r2SCAN-L run on W2Nb3Ni (Pmmm) (remark: doubtful: it includes the strain energy of another functional's geometry) finished: ΔH_f = 0.29 eV/atom
LAK run on rhombohedral BaBiO3 (R-3) finished: computed direct band gap = 1.690 eV